Simulation summary

When Sc$_{3}$In$_{3}$Ga$_{2}$N$_{8}$ [P2/m] (+1.2% biaxial strain in the (010) plane) is calculated with DD-r2SCANH, the calculated E$_{g}$^dir is 2.573 eV. We ran DFT (LDA) on MgLuNO [P4/mmm] and found that its calculated E$_{g}$^dir is 0.804 eV. When Ca$_{2}$ThS$_{4}$ [Cmmm] (-4.5% uniaxial strain along [001]) is calculated with PBE0+SOC, the calculated E$_{g}$^dir is 4.073 eV. When LiGaO2 (Pna21) is measured, the band gap is 5.2 eV. We ran DD-RSH-CAM on LiGaO$_{2}$ [I-42d] and found that its calculated E$_{g}$^dir is 7.156 eV. When CaSbS2Br [C2/m] is calculated with DD-RSH-CAM, the calculated E$_{g}$^dir is 2.697 eV. We ran PBEsol+D3 on Lu$_{2}$BiSbO$_{6}$ [R3] and found that its calculated E$_{g}$^dir is 3.064 eV. When Ba2ZnNAs [P21/m] is calculated with DFT-HSE06, the calculated E$_{g}$^dir is 1.480 eV. When Rb2NaRhI4Br2 [C2/m] (at 2 GPa) is calculated with AM05, the calculated E$_{g}$^dir is 1.155 eV. We ran HSE03 on layered perovskite K$_{2}$SrTa$_{2}$O$_{7}$ and found that its calculated E$_{g}$^dir is 3.758 eV. When LiLuSeTe [P3m1] is calculated with MVS, the calculated E$_{g}$^dir is 3.530 eV. When Li$_{2}$TaBiO$_{6}$ [R3] is calculated with DD-RSH-CAM, the calculated E$_{g}$^dir is 4.510 eV. We ran optB88-vdW on ordered Sc$_{0.5}$Al$_{0.5}$N [R-3m] and found that its calculated E$_{g}$^dir is 1.585 eV. When Cs2LiAlCl6 [Fm-3m] (+2.25% biaxial strain in the (111) plane, other dimensions held) is calculated with DFT-PBEsol, the calculated E$_{g}$^dir is 3.852 eV. When ordered BeSe$_{0.4}$Te$_{0.6}$ [I-4m2] is calculated with DFT-HSE06, the calculated E$_{g}$^dir is 2.692 eV, the direction-averaged hole mass m$_{h}$ (harmonic mean) is 0.329 m₀, the G$_{VRH}$ is 48.12 GPa, the Hill Young's modulus E$_{H}$ is 116.7 GPa, the C$_{11}$ is 139.3 GPa and the C$_{12}$ is 20.74 GPa. We ran DFT-HSE06 on K2HfCl4Br2 [I4/m] and found that its calculated E$_{g}$^dir is 5.049 eV. We ran DFT-PBEsol on ZrRuAl$_{2}$ [F-43m] and found that its calculated E$_{g}$^dir is 0.307 eV.